According to DFT-PBEsol, PbHg2S3 (#9) has a θD from the mean sound velocity of 115.7 K.
At the DFT-r2SCAN level, anti-Ruddlesden-Popper Sr4Sb2O (I4/mmm) shows a θD from the mean sound velocity of 269.3 K.